Simulation summary

Compound & Symmetry & Theory & E$_{f}$ [eV atom⁻¹] \\
\hline
Cr2MnIrN & Pmm2 & DFT-r2SCAN & -0.40 \\
Pt$_{5}$RhZr$_{2}$ & Pbam & DFT-r2SCAN & -1.08 \\
Co$_{3}$Ce$_{2}$Si$_{5}$ & Ibam & DFT-r2SCAN & -0.70 \\
SnPdBaSi$_{2}$ & I4mm & DFT-r2SCAN & -0.50 \\